Q: What does DFT-r2SCAN give for the (110) surface plane of Fe₁₁Si₅ [Pm-3m, No. 221]?
A: The E_ad of O using r²SCAN is -1.225 eV.